Within r2SCAN meta-GGA, Ni5Sc4Zr(101) surface (space group P4/mmm, #123) (6.1 Å slab) is found to have a surface formation energy of 1.89 J m⁻². Within SCAN+rVV10, Cu4PtRh(101) surface (space group P4/mmm, #123) (10.5 Å slab) (remark: doubtful: it includes the strain energy of another functional's geometry) is found to have a surface formation energy of 2.24 J m⁻². Within DFT (PBEsol), the (11-20) surface of TiPd4Al3 (space group R-3m) (8.7 Å film) is found to have a surface formation energy of 1.49 J m⁻². S2SeZn3(10-10) surface (space group P31m, #157) (17.3 Å slab) was studied in Stillinger-Weber (force field), where its surface formation energy equals 1.06 J m⁻². Within HSE06 hybrid DFT, Al2CuNiRu(100) surface (space group I4mm, #107) (7.4 Å slab) (remark: doubtful: it includes the strain energy of another functional's geometry) is found to have a surface formation energy of 2.43 J m⁻². AlCY(110) surface (space group Cmcm, #63) (13.0 Å slab) was studied in r2SCAN+SOC (remark: doubtful: it includes the strain energy of another functional's geometry), where its surface formation energy equals 2.17 J m⁻². C3CrMoW(11-20) surface (space group P3m1, #156) (8.5 Å slab) was studied in DFT (PBEsol), where its surface formation energy equals 3.77 J m⁻². AgAuS2(010) surface (space group C2/m, #12) (3.6 Å slab) was studied in r2SCAN+SOC (remark: doubtful: it includes the strain energy of another functional's geometry), where its surface formation energy equals 0.59 J m⁻². Co5GaMn6(010) surface (space group Cmmm, #65) (6.0 Å slab) was studied in PET-OMat-S (machine-learned potential), where its surface formation energy equals 2.35 J m⁻². Within SevenNet-l3i5 (machine-learned potential), the (11-20) surface of MoAlN2 (space group P3m1) (7.5 Å film) is found to have a surface formation energy of 1.25 J m⁻². Within DFT (PBEsol), AuClTe2(010) surface (space group Cm, #8) (8.0 Å slab) is found to have a surface formation energy of 0.27 J m⁻². Ge4NbW(110) surface (space group C2/m, #12) (12.4 Å slab) was studied in MACE-MPA-0 (machine-learned potential), where its surface formation energy equals 1.44 J m⁻². Within PBEsol+D3(BJ), Ag2CaGeS4(100) surface (space group I222, #23) (16.9 Å slab) (remark: doubtful: it includes the strain energy of another functional's geometry) is found to have a surface formation energy of 0.65 J m⁻². Within r2SCAN meta-GGA, Al4Fe5Si(101) surface (space group P4/mmm, #123) (8.3 Å slab) (remark: doubtful: it includes the strain energy of another functional's geometry) is found to have a surface formation energy of 1.99 J m⁻². The (110) surface of CrRh4 (space group I4/m) (8.4 Å film) was studied in r2SCAN meta-GGA (remark: doubtful: it includes the strain energy of another functional's geometry), where its surface formation energy equals 2.75 J m⁻². Cd2Cs2OSe2(010) surface (space group C2/m, #12) (4.3 Å slab) was studied in DFT (PBEsol), where its surface formation energy equals 0.31 J m⁻². CFeGe2MnSc2(010) surface (space group Cm, #8) (5.5 Å slab) was studied in BLYP (remark: doubtful: it includes the strain energy of another functional's geometry), where its surface formation energy equals 1.61 J m⁻². Within SOGGA, Ag8Pt(001) surface (space group I4/mmm, #139) (8.0 Å slab) (remark: doubtful: it includes the strain energy of another functional's geometry) is found to have a surface formation energy of 1.33 J m⁻². Within MACE-MPA-0 (machine-learned potential), the (010) surface of V2Se3 (space group Cm) (20.6 Å film) is found to have a surface formation energy of 0.18 J m⁻². Within HSE06 hybrid DFT, the (001) surface of ScIrO4 (space group P21/c) (7.0 Å film) (remark: doubtful: it includes the strain energy of another functional's geometry) is found to have a surface formation energy of 1.18 J m⁻². Within HSE06 hybrid DFT, As4In2Sr3(010) surface (space group C2/m, #12) (8.7 Å slab) is found to have a surface formation energy of 0.68 J m⁻². Within PBEsol+D3(BJ), K2S4SrZn2(010) surface (space group C2/m, #12) (8.0 Å slab) (remark: doubtful: it includes the strain energy of another functional's geometry) is found to have a surface formation energy of 0.88 J m⁻². CaGe2Pt4(001) surface (space group P4_2/mnm, #136) (7.9 Å slab) was studied in DFT (PBEsol), where its surface formation energy equals 1.54 J m⁻². GdO4Sr2(010) surface (space group Pbam, #55) (5.0 Å slab) was studied in DFT (PBEsol), where its surface formation energy equals 0.98 J m⁻². Within DFT (PBEsol), CuGaY2(110) surface (space group P4/mmm, #123) (12.1 Å slab) is found to have a surface formation energy of 1.17 J m⁻². The (100) surface of Mn2Fe5 (space group P-1) (8.7 Å film) was studied in HSE06 hybrid DFT (remark: doubtful: it includes the strain energy of another functional's geometry), where its surface formation energy equals 1.92 J m⁻². Within DFT (PBEsol), BiCaNa3Sb2Sr2(010) surface (space group Amm2, #38) (20.9 Å slab) is found to have a surface formation energy of 0.65 J m⁻². MgPbSe3Sn(11-20) surface (space group P3m1, #156) (6.2 Å slab) was studied in HSE06 hybrid DFT, where its surface formation energy equals 0.43 J m⁻². CoTa5(010) surface (space group Cmmm, #65) (6.6 Å slab) was studied in EAM (force field), where its surface formation energy equals 2.12 J m⁻². Ir5Rh4(100) surface (space group I4/mmm, #139) (12.1 Å slab) was studied in PET-MAD-S 1.6 (machine-learned potential), where its surface formation energy equals 2.62 J m⁻². Ag4Al(101) surface (space group I4/m, #87) (10.2 Å slab) was studied in r2SCAN+D4, where its surface formation energy equals 1.36 J m⁻². Within r2SCAN meta-GGA, the (100) surface of MnCoNi2 (space group I4/mmm) (5.2 Å film) (remark: doubtful: it includes the strain energy of another functional's geometry) is found to have a surface formation energy of 2.13 J m⁻².